First-principles data

According to HSE06, Zn on the Mg site in Mg2NiCu3 in No. 166 (1 out of 8) has an energy of substitution of 0.4 eV.
According to PBEsol, a neutral P vacancy (next to 4 In) in In3GaP3As in No. 156 (vs. pure elements, 32 atoms/cell) (remark: doubtful) has a formation energy of 2.2 eV.
At the PBEsol level, the NiBi4 (101) surface in No. 125 (slab thickness = 9.0 Å) shows a computed band gap of 0.0 eV.
According to PET-OMAD-S (machine-learned potential), the Pt3CuAl6 (11-20) surface in No. 156 (slab thickness = 6.3 Å) has a surface energy of 1.4 J m-2.
At the r2SCAN level, the KAgSe (100) surface in No. 129 (slab thickness = 13.3 Å) shows a computed minimum direct energy gap of 0.931 eV.
At the r2SCAN level, the NiCu3 (100) surface in No. 139 (slab thickness = 8.9 Å) shows a mean nearest-neighbor separation of 2.462 angstrom, a vertical distance between the film's topmost and bottommost nuclei of 7.104 angstrom and a minimum nearest-neighbour distance of 2.434 angstrom.
At the PBEsol level, a neutral Mn-on-Al antisite in Mn4AlGe in No. 26 (vs. pure elements, 24 atoms/cell) (remark: doubtful) shows a formation energy of 0.4 eV.
According to PBEsol+SOC, a (001) slab of PuB12 (plutonium dodecaboride) in No. 225 (slab thickness = 11.1 Å) has a surface energy of 4.1 J m-2.